DFT results

Q: What does rev-vdW-DF2//r2SCAN+rVV10 give for the etch step (*O)3Si(OH) + HF(g) + NH3(g) → (*O)2SiF(OH) + *OH + NH3(g) (HF breaking the Si-O back bond, with NH3 as the proton's relay) on amorphous SiO2 with 4.1 OH per nm² (at a site where one Si atom starts bonded to O at 1.60, O at 1.63, O at 1.64, O at 1.64 Å, 1.45 nm² cell) (remark: r2SCAN+rVV10 missed its lab check on barriers; a better way to the gas may need less; a higher saddle may lie on the way; one patch of a glass that a learned potential made; one site of one small amorphous model; the saddle covers only a later part of the step; the surface is metastable, as it has a lower form)?
A: The max_(i<j) (Ej − Ei) along the reaction path, including desorption is 1.11 eV.